Crystal & Functional & Remark & Reaction energy with each species adsorbed separately [eV] \\
\hline
reaction of adsorbed cyclo[C(CHCH3)CHCHCHCHCH] with adsorbed O to adsorbed cyclo[C(CHCH2)CHCHCHCHCH] and OH on Ru(0001) & r²SCAN+rVV10//rev-vdW-DF2 & not checked against measurements & 0.35 \\